Calculated properties

- isolated slab with 6 metal-atom layers built from bulk P42/nmc HfO<sub>2</sub> in the (101) orientation, indexed on a 3.6 × 3.6 × 5.2 Å cell, bare, doped with 1 Ce for Hf per 45 Å² cell, dopants in the outermost cation layer: r2SCAN on r2SCAN+rVV10 geometries (remark: the same calculation in r2SCAN+rVV10 missed its lab check; the doped film is only metastable) segregation energy from the film's middle (negative if favorable) -1.199 eV per Ce